Q: What does spin-polarised G₀W₀@HSE06 (with r2SCAN+U's spin-orbit coupling added) give for rhombohedral NiHgO₂ in R3̄m (start: HSE06)?
A: The HSE06+G0W0 band gap with spin-orbit coupling is 2.18 eV, the conduction band edge spin splitting (HSE06+G0W0 with SOC) is 0.00 eV and the separation between the CBM and the lowest empty d state in spin-orbit-corrected one-shot GW starting from HSE06 is 3.03 eV.